CsPbYBr6 (cesium lead yttrium bromide) [No. 149]
functional: r2SCAN+rVV10
number of electrons in occupied 5p states per Cs atom: 6.0
occupied Cs 5p band center relative to the valence band maximum: -6.69 eV
number of electrons in occupied 6s states per Pb atom: 2.0
occupied Pb 6s band center relative to the valence band maximum: -6.09 eV
number of electrons in occupied 6p states per Pb atom: 1.3
number of electrons in occupied 4d states per Y atom: 1.6